| compound | space group | system | functional | remark | result |
|---|---|---|---|---|---|
| Cs2Al2S3O | R-3m, no. 166 | - | PBE | - | VRH shear modulus G 19.01 GPa; polycrystalline Young's modulus (Hill) 49.88 GPa; Γ-point frequency of the computational cell's topmost phonon branch 986.8 cm⁻¹; VRH Poisson's ratio 0.312; longitudinal wave speed c_L in a polycrystal 4.713 km/s; aggregate shear-wave velocity V_S 2.465 km/s |
| PtPdSe2S2 | Pc, no. 7 | two-dimensional crystal, 1L | LDA | doubtful: it includes the strain energy of another functional's geometry | ΔH_f -0.23 eV/atom |